Calculated properties

crystal, space group, system, method, shortest oxygen-molybdenum distance [Å], shortest oxygen-nitrogen distance [Å], d(O–V_N) with the vacancy at the nearest ideal N site [Å]
MoN, Pnma, "O bound to the N vacancy, O with 6 Mo and 3 N neighbors", r2SCAN meta-GGA, 2.22, 2.79, 0.07